Calculated properties

With MACE-MPA-0 (machine-learned potential), we obtain for monoclinic CdGeS2 (space group Pm) a mixing enthalpy with respect to R3m GeS and R3m CdS of -6.859 meV/atom.